pristine Rh(111), ordered monolayer of the alcohol C8H18O (R-OH → RO* + ½ H2, R = octyl) by BEEF-vdW on rev-vdW-DF2 geometries (remark: this kind of calculation missed its lab check) -> packing density with the lowest energy per molecule (out of 4.02, 4.6 and 5.36) 4.02 molecules/nm²
uncoated RuAl(110) substrate, ordered monolayer of the amine C6H7N (R-NH2 → RNH2*, R = phenyl) by r2SCAN+rVV10 on rev-vdW-DF2 geometries (remark: this kind of calculation missed its lab check; r2SCAN+rVV10's magnetism here may be an artefact; at one density or more, a ring has leant over, and binds through its carbons) -> packing density with the lowest energy per molecule (out of 3.19 and 3.99) 3.19 molecules/nm²
bare Cu(110), ordered monolayer of the carboxylic acid C19H38O2 (R-COOH → RCOO* + ½ H2, R = octadecyl) by r2SCAN+rVV10 on rev-vdW-DF2 geometries (remark: this kind of calculation missed its lab check) -> packing density with the lowest energy per molecule (out of 3.72, 4.46 and 5.58) 4.46 molecules/nm²
pristine Al(111), ordered monolayer of the carboxylic acid C9H18O2 (R-COOH → RCOO* + ½ H2, R = octyl) by rev-vdW-DF2 (remark: this kind of calculation missed its lab check) -> packing density with the lowest energy per molecule (out of 3.63, 4.15 and 4.84) 3.63 molecules/nm²
bare Pt(111), ordered monolayer of the alcohol C8H18O (R-OH → RO* + ½ H2, R = octyl) by r2SCAN+rVV10 on rev-vdW-DF2 geometries (remark: this kind of calculation missed its lab check) -> packing density with the lowest energy per molecule (out of 3.75, 4.28 and 5) 3.75 molecules/nm²
pristine Ni(111), ordered monolayer of the thiol C11H22S (R-SH → RS* + ½ H2, R = undec-10-enyl) by BEEF-vdW on rev-vdW-DF2 geometries (remark: this kind of calculation missed its lab check) -> packing density with the lowest energy per molecule (out of 3.85, 4.81 and 5.5) 5.50 molecules/nm²
uncoated RuO₂(110) substrate, ordered monolayer of the phosphonic acid C8H19O3P (R-PO(OH)2 → RPO3H* + H*, R = octyl, H* on a surface anion) by rev-vdW-DF2 (remark: this kind of calculation missed its lab check; r2SCAN+rVV10's magnetism here may be an artefact; at one density or more, not every molecule is bonded to the surface; at one density or more, protons moved, so the layer isn't quite the equation's product; at one density or more, without spin, though the layer may be magnetic) -> packing density with the lowest energy per molecule (out of 2.55, 3.4 and 5.1) 2.55 molecules/nm²
m-ZrO₂(-111) (hydroxylated, 4.5 bridging OH per nm²), ordered monolayer of the silanetriol C18H40O3Si (O-H* + R-Si(OH)3 → O-Si(OH)2R* + H2O, R = octadecyl) by r2SCAN+rVV10 on rev-vdW-DF2 geometries (remark: this kind of calculation missed its lab check; the silanes aren't cross-linked; at one density or more, includes a rearrangement of the surface; at one density or more, protons moved, so the layer isn't quite the equation's product) -> packing density with the lowest energy per molecule (out of 2.25 and 4.51) 2.25 molecules/nm²